Formula; Space group; Case; Method; Result
ScFe2; Fd-3m; (100)-oriented surface; DFT (r2SCAN); vacuum work function 3.55 eV
MgZr2O5; Cmcm; -; DFT (r2SCAN); "crystallographic density D_x 4.42 g/cm³; formation energy ΔE_cp relative to the most competing phases 56 meV atom⁻¹; E_coh 6.90 eV per atom"